DFT results

compound & symmetry & method & largest atomic moment [μB] & magnetisation [T] & size of the spin polarisation at Fermi level [%] & lead of parallel spins over the best other order [meV per magnetic atom] \\
\hline
Ni5Pt6 & P1 & DFT-r2SCAN & 1.05 & 0.52 & 57 & 50 \\
Co$_2$NiPt$_4$Au$_2$ & C2/m & DFT-r2SCAN & 2.18 & 0.00 & 0.00 & -11 \\